Calculated properties

Compound	Space group	Case	Method	Remark	Result
CoSi4	I4/mmm	substitutional Ge impurity at the Si site, on 1 of 20 sublattice sites	r2SCAN+SOC	-	density of states within about 0.4 eV of the Fermi energy 0.253 states/eV per atom
Co4NiSi5	P4/m	neutral Ni-on-Co antisite defect, 30-atom simulation cell	r2SCAN	doubtful: the cell may not be fully relaxed	mean radial shift ⟨Δr⟩ of the defect's first neighbours (negative if inward) 0.020 Å; largest atomic shift in the host crystal 0.154 Å
MnIrPt2	P4/mmm	neutral Mn-on-Ir antisite defect, 32-atom simulation cell	PBEsol+DMFT	-	largest paramagnetic-state d-shell local moment at long times 3.808 μ_B; instantaneous d-shell moment (maximum over sites) 3.934 μ_B
LaIrZn	P-62m	-	PET-OMat-S (machine-learned potential)	-	formation energy from the elements -0.63 eV per atom